Computed values

r2SCAN run on Cs2Au2Tl (C2/c) finished: ΔHf = -0.3 eV per atom